According to PBEsol, N substituting for O in calcite-type ScBO3 (R-3c) (8.33% N) has a total spin magnetic moment of the cell of 1 μB and a maximum spin magnetic moment on a single atom of 0.279 μB.